Computed values

According to DFT-r2SCAN, ZrTa2Ge3 (Pbam) has a density of 10.46 g/cm3, a signed distance to the hull of all other phases (positive above) of 150 meV/atom, a cohesion energy of 5.95 eV atom⁻¹ and a DOS(EF) of 0.47 per eV per atom.
At the DFT-r2SCAN level, LiMnOs3 (P-1) shows a formation energy per atom of 0.02 eV atom⁻¹.
According to a learned potential, on a structure that the potential relaxed and DFT didn't, Cu2F10Na4Ni (P-1) has a mean atomic volume of the structure optimised with a machine-learned potential and not with DFT of 11.81 A^3/atom, a ΔEf with both energy and relaxation from an ML potential instead of DFT of -2.472 eV atom⁻¹ and an energy relative to competing phases from a machine-learning potential, on a geometry optimized with the potential but not with DFT of 15 meV/atom.
Experiment gives CaTiO3 (Pnma) a formation enthalpy of -1660.6 kJ/mol (298 K). According to DFT-r2SCAN, orthorhombic calcium titanate (Pnma) has a formation energy per atom of -3.46 eV atom⁻¹.
At the DFT-r2SCAN level, GaMnRh (P3m1) shows a B0 of 158 GPa.
At the r2SCAN+rVV10 level, Cd2STe (I-42d) shows a shear modulus of 15 GPa and an E of 41 GPa.
According to DFT-r2SCAN, F7Na2Os (P2_1/c) has a density of 4.03 g/cm3, a signed distance to the hull of all other phases (positive above) of 45 meV/atom and a cohesion energy of 4.07 eV atom⁻¹.
According to r2SCAN+rVV10, Ir2O7V (P2_1/c) has a density of 8.38 g/cm3, a signed distance to the hull of all other phases (positive above) of 63 meV/atom, a cohesion energy of 5.42 eV atom⁻¹ and a DOS(EF) of 0.32 per eV per atom.